Simulation summary

r2SCAN gives KTlIn2Ta3WO12 [P-1] a net spin moment of 0.00 μB per atom.

r2SCAN gives Au3Y(1 1 1) [Cmcm, No. 63] a surface formation energy of 1.08 J m-2.